DFT results

According to r²SCAN, TiNb12Al3 [Pmmm] has a resistivity × MFP, worst axis of 13.8 ×10⁻¹⁶ Ω m².
At the r²SCAN level, LaAuO2 [Immm] shows a mean Bader effective charge Q_B of La of 2.13 e, a mean Bader effective charge Q_B of Au of 0.30 e and a mean Bader effective charge Q_B of O of -1.22 e.
According to r2SCAN+U, Zn9Mn3(PO4)8 [P-1] has a rigidity modulus of 29.9 GPa, a tensile modulus of 79.7 GPa, a negative ratio of transverse to axial strain of 0.33, a density ρ of 3.85 g/cm3, a hydrostatic bulk modulus of 72.6 GPa and a universal anisotropy of 0.75.
According to r²SCAN, MgAu4Zn3 [P4/mmm] has a resistivity × MFP, worst axis of 10.2 ×10⁻¹⁶ Ω m².